DFT results

MnNi$_{5}$In$_{4}$ (space group No. 123) | PET-OMat-S (machine-learned potential) | lowest optical phonon at the zone centre (negative if imaginary): 54.21 cm⁻¹
BaMgAu$_{2}$As$_{2}$ (space group No. 164) | PET-OMat-S (machine-learned potential) | lowest optical phonon at the zone centre (negative if imaginary): 34.82 cm⁻¹
LaFeCN (space group No. 129) | PET-OMat-S (machine-learned potential) | lowest optical phonon at the zone centre (negative if imaginary): 97.35 cm⁻¹
Ge2SeTe, sheet, -0.75% biaxial strain in its plane | DFT (PBEsol) | lowest optical phonon at the zone centre (negative if imaginary): 60.20 cm⁻¹